Calculated properties

Task: estimate the HSE06 result for the silicon–magnesium complex (Si_Hf–Mg_Hf) in ferroelectric orthorhombic HfO2 (charge -3, spin 1/2, about C1 symmetry, nucleus: O with 1 Si at 1.67 Å, 1 Mg at 2.11 Å and 1 Hf at 2.14 Å, 1.67 Å from the atom with the most spin) (remark: the electron may be partly the host's own).
Answer: isotropic part of the ¹⁷O hyperfine tensor -43.0 MHz, electron–nuclear dipolar coupling constant T for ¹⁷O (A∥ = A_iso + 2T) -10.1 MHz, site spin magnetisation (Voronoi-cell integration) 0.057 electrons, PAW-sphere s spin population of the atom 0.005 electrons and p-orbital spin population in the atom's PAW sphere 0.043 electrons

Task: estimate the HSE06 result for the magnesium–fluorine complex (Mg_Al–F_O) in α-Al2O3 (charge -1, spin 1/2, about C1 symmetry, nucleus: O with 4 Al at 1.82 to 2.04 Å, 2.04 Å from the atom with the most spin) (remark: this charge is never the stable one).
Answer: isotropic part of the ¹⁷O hyperfine tensor -165 MHz, electron–nuclear dipolar coupling constant T for ¹⁷O (A∥ = A_iso + 2T) -9.87 MHz, nuclear quadrupole coupling constant of ¹⁷O 2.25 MHz, asymmetry parameter of the electric-field-gradient (EFG) tensor 0.72, site spin magnetisation (Voronoi-cell integration) 0.098 electrons and PAW-sphere s spin population of the atom 0.017 electrons